Simulation summary

Calculations on an O atom (bonded to 1 In, 1 Ga and 2 Zn at 1.85 to 2.45 Å) in amorphous InGaZnO₄ quenched at 270 K/ps (quenched structure 3, no defects) with HSE06 on r2SCAN geometries (remark: such values missed their lab check; a learned potential made the glass) yield an oxygen-17 quadrupolar coupling C_Q of 2.59 MHz.